At the DFT-HSE06 level, Cd2ZnSeTe2 (space group Cmc21) shows a cell parameter a of 13.39 Å, a unit-cell edge length b of 7.660 Å, a lattice parameter c of 7.216 Å, a density of 5.604 g/cm3, an average nearest-neighbour interatomic distance of 2.608 Å and an average distance d_avg from Te to the 4 nearest atoms of 2.792 Å.

According to DFT-r2SCAN, AgCuTl2S4 (space group I-42m) ((001)-plane biaxial strain: +1.2%) has a cell parameter a of 5.892 Å, a lattice parameter c of 11.08 Å, a density of 6.115 g/cm3, an average nearest-neighbour interatomic distance of 2.397 Å, a shortest Tl–neighbor distance in the first coordination shell of 2.595 Å and a largest Tl–ligand distance in the first coordination shell of 2.595 Å.